First-principles data

RhWNb2 in P4/mmm by r²SCAN => calculated electronic band gap 0.0 eV
In2Sc2Sr in P4/mbm by r²SCAN => magnetization M 0.2 μ_B/atom
Sc5Sb in P-62m by r²SCAN => occupation n_3d per Sc atom 1.9, Sc 3d-band center vs. E_F (occupied states) -0.93 eV, occupation n_5s per Sb atom 1.6, Sb 5s-band center vs. E_F (occupied states) -10.03 eV, occupation n_5p per Sb atom 3.9, Sb 5p-band center vs. E_F (occupied states) -3.52 eV
ScLi2RbCl6 in R-3 by r2SCAN+rVV10 shifted to the HSE06 gap => zero-frequency electronic refractive index 1.64, electronic dielectric constant 2.68, n(589 nm) 1.66, long-wavelength birefringence 0.009, 589 nm birefringence 0.010, Abbe value 39